{"compound": "H transfer from adsorbed NH3 to the surface, leaving adsorbed NH2, on Ir(211) already bearing 1.6 MeCp ligands per square nanometer", "system": "1.82 nm² cell", "method": "harmonic transition-state theory on optB88-vdW//rev-vdW-DF2", "remark": "the same calculation in rev-vdW-DF2 missed its lab check on clean surfaces' barriers; any barrier to entering the layer is left out", "log10 of the reactive uptake coefficient at 300 °C, excluding site blocking by the layer": -0.2}
{"compound": "monoclinic Ga2O3", "system": "Li_{Ga}-N_{O} associate, charge 0, spin 1/2, on the O site with 3 Ga at a mean 1.91 Å and the Ga site with 6 O at a mean 2.00 Å, about C1 symmetry, nucleus: Ga with 5 O at 1.94 to 2.03 Å and 1 N at 2.11 Å, 2.11 Å from the atom with the most spin", "method": "DD-PBE0 on HSE06 geometries", "⁶⁹Ga quadrupolar coupling constant C_Q [MHz]": 13.5, "integrated spin magnetization in the atom's Voronoi volume [electrons]": -0.003}
{"compound": "amorphous InGaZnO_x (In/Ga/Zn molar ratio 2/3/1)", "system": "O atom (bonded to 2 In and 1 Ga; 2.82 Å from the defect) at interstitial H (charge -1; as a hydroxyl; nearest metals Ga at 2.3 Å, In at 2.8 Å, In at 2.8 Å, In at 2.9 Å and Ga at 2.9 Å)", "method": "DFT-r2SCAN", "remark": "not checked against measurements; a learned potential made the glass; metals trap two of the electrons, and in HSE06 such forms are almost never as stable as charge +1; includes a lasting rearrangement of the glass; without the cell's charged background, about 0.2 eV higher per unit of positive charge; with the core hole its sign may differ", "initial-state contribution to the O 1s binding energy shift from the average over O atoms in the defect-free film [eV]": -0.26, "initial-state oxygen 1s core-electron binding energy minus that of the same atom without the defect [eV]": -0.19}
{"compound": "fluorinated (-111)-oriented surface of monoclinic-phase HfO2 with fluorine at 18.3 atoms per square nanometre", "system": "one impact of a neutral 25 eV Ne atom, incident along the normal, aimed at a point 0.1 Å from the highest Hf atom, on a line that passes 0.54 Å from F 1.8 Å above the top and 0.10 Å from Hf at the top, slab at 0 K", "method": "RPBE on r²SCAN geometries", "remark": "not checked against measurements; one trajectory, not a mean", "E_final − E_initial (relaxed slab + outgoing species at rest vs. untouched slab + free projectile) [eV]": 1.99}
{"compound": "Ti5Si3", "space_group": "P63/mcm", "system": "Ge on Ti's site, the lowest of the inequivalent sites", "method": "PBEsol on r²SCAN geometries", "remark": "not checked against measurements", "solution energy of Ge relative to bulk Ge and bulk Ti [eV]": 1.94}
{"compound": "wurtzite BeO", "space_group": "P63mc", "system": "Nb on Be's site", "method": "r²SCAN with HSE06 band edges", "remark": "less sure for a partly filled d or f shell; the host's gap may be too narrow", "(+1/0) level relative to the valence band maximum [eV]": 6.51, "(+1/0) level's depth below the conduction band minimum [eV]": 3.06, "(0/-1) level relative to the valence band maximum [eV]": 7.55, "(0/-1) level's depth below the conduction band minimum [eV]": 2.01}
{"compound": "Si(111), with one H on each top Si atom, after 5.2 exchanges per nm² of H for Br", "system": "one impact of a neutral 25 eV Ar atom, incident along the normal, on a line that passes 0.73 Å from Br 2.2 Å above the top and 0.72 Å from Si at the top, slab at 0 K, depths below the host's highest atom, negative above it", "method": "r²SCAN molecular dynamics", "remark": "one trajectory, not a mean", "net potential-energy increase ΔE_p after 39.4 fs [eV]": 3.96, "net potential-energy increase ΔE_p after 49.8 fs [eV]": 5.71, "net potential-energy increase ΔE_p after 62.9 fs [eV]": 6.65, "net potential-energy increase ΔE_p after 76.1 fs [eV]": 7.64, "net potential-energy increase ΔE_p after 87.1 fs [eV]": 9.43, "net potential-energy increase ΔE_p after 98.1 fs [eV]": 10.95}
{"compound": "MgO", "system": "Na_{Mg}-Na_{Mg} associate, charge 0, spin 1, about D2h symmetry, nucleus: Mg with 6 O at 2.07 to 2.19 Å, 2.19 Å from the atom with the most spin, mean of 4 alike", "method": "DFT-HSE06", "remark": "HSE06, which gave the structure, may spread the hole too far; the isotropic part lacks core polarization", "²⁵Mg Fermi contact term a_iso [MHz]": 0.96, "anisotropic ²⁵Mg hyperfine coupling constant b (A∥ = a + 2b) [MHz]": -0.10}
{"compound": "gaseous NbEtF4", "system": "name: ethyltetrafluoroniobium", "method": "binary-encounter-Bethe (BEB) theory on G0W0 levels//ωB97X-D3(BJ)", "remark": "not checked against measurements", "k_iz (Maxwellian, T_e = 2 eV) [m³/s]": 1e-16, "k_iz (Maxwellian, T_e = 3 eV) [m³/s]": 1.2e-15, "k_iz (Maxwellian, T_e = 5 eV) [m³/s]": 1.1e-14, "k_iz (Maxwellian, T_e = 10 eV) [m³/s]": 7.3e-14}
{"compound": "β-ZrF4(100) with one added ZrF4 unit", "system": "reaction Zr* + 4 F* + 4 HNMe2(g) → Zr(NMe2)4(g) + 4 HF(g) at the added Zr atom (originally bonded to 6 F), 1.54 nm² cell", "method": "rev-vdW-DF2//r²SCAN+rVV10", "remark": "r2SCAN+rVV10 missed its lab check on which materials etch", "net reaction energy per atom removed [eV]": 6.04}
{"compound": "clean W(110) dosed with 14.2 F atoms per nm²", "system": "one impact of a neutral 25 eV Ar atom, incident along the normal, aimed at a point 0.1 Å from the highest W atom, on a line that passes 1.27 Å from F 1.6 Å above the top and 1.48 Å from F 1.6 Å above the top, slab at 0 K", "method": "r²SCAN molecular dynamics", "remark": "not checked against measurements; one trajectory, not a mean", "final translational energy E_f of scattered Ar [eV]": 2.42, "fraction of incident energy retained by the reflected Ar [%]": 9.7, "kinetic energy of the F ejected from the front (the lower of its 2 distinct values) [eV]": 1.45, "kinetic energy of the F ejected from the front (the higher of its 2 distinct values) [eV]": 2.79, "exit angle of the F ejected from the front (from the normal, the lower of its 2 distinct values) [degrees]": 21, "exit angle of the F ejected from the front (from the normal, the higher of its 2 distinct values) [degrees]": 23}
{"compound": "amorphous InGaZnO_x (In/Ga/Zn molar ratio 2/1/1)", "system": "Ga atom (bonded to 5 O; 2.50 Å from the defect) at interstitial H (charge +1; as a hydroxyl; nearest metals In at 2.5 Å, In at 2.5 Å, Ga at 2.5 Å, Ga at 2.5 Å and In at 2.9 Å)", "method": "HSE06 on r²SCAN geometries", "remark": "such values missed their lab check; a learned potential made the glass", "⁷¹Ga QCC (C_Q) [MHz]": -19.9}